Calculated properties

At the PBE level, ilmenite LiNbO<sub>3</sub> ((0001) plane strained biaxially by +2.4%) shows an energy difference ΔE with respect to the unstrained lattice of 10.86 meV/atom and a mean in-plane stress σ<sub>∥</sub> (positive = tensile) of 6.308 GPa.